First-principles data

α-cristobalite SiO2(101) with 4.9 single silanols per nm², etch step (*O)3SiF + MeOH(g) → (*O)2SiF(OCH3) + *OH (MeOH breaking the Si-O back bond), 1.63 nm² cell | r2SCAN+rVV10 | calculated gap of the thin slab with its surface states (before the step): 6.68 eV | calculated gap of the thin slab with its surface states (at the transition state): 6.60 eV | calculated gap of the thin slab with its surface states (with the products adsorbed): 6.47 eV
(110)-oriented silicon in which every top surface atom carries one H atom, etch step (*Si)(*SiH)2SiH + HCl(g) → (*Si)(*SiH)SiHCl + *SiH2 (HCl breaking the Si-Si chain bond), A_cell = 1.25 nm² | HSE06-D3(BJ)//r2SCAN+rVV10 (remark: its k-points omit Γ, so the gap may be too wide) | calculated gap of the thin slab with its surface states (before the step): 2.51 eV | highest occupied level of the slab (before the step, relative to vacuum): -5.54 eV | lowest unoccupied level of the slab (before the step, relative to vacuum): -3.03 eV | calculated gap of the thin slab with its surface states (at the transition state): 2.41 eV | calculated gap of the thin slab with its surface states (with the products adsorbed): 2.49 eV